r²SCAN+rVV10 with HSE06 band edges predicts that PtCoO2(01-12) [R-3m] on a TaRuSb(110) [F-43m] substrate (remark: this method failed a lab check: a barrier's change between two metals on one substrate) has a Schottky barrier height for electrons of 0.620 eV and a Schottky barrier height for holes of 0.627 eV.